We ran DFT (r2SCAN) on an yttrium substitutional on calcium complexed with interstitial fluorine in calcium fluoride (CaF2) in Fm-3m (charge 0, atom: Y with 9 F at 2.27 to 2.37 Å, part of the defect) and found that its ground-state Bader charge of Y is 2.40 e.